DFT results

Calculations on La2O2Po (space group I4/mmm, no. 139) with r²SCAN yield a hole effective mass m_h* in the (001) plane of 0.35 m_e and a hole effective mass along the c axis of 2.7 m_e.